First-principles data

Crystal, Method, Remark, Bond dissociation energy (BDE) at 0 K [eV]
gas-phase dissociation Zr(MeCp)(OMe) → Zr(MeCp) + OCH3, r2SCAN-D4//ωB97X-D3(BJ), not checked against measurements; a ground state's spin is unsure, 4.97